Computed values

Sr4SiGe3F4 in #6 by AM05 (remark: doubtful: it includes the strain energy of another functional's geometry) -> energy of mixing from SrGeF and SrSiF in the R-3m structure 2.915 meV/atom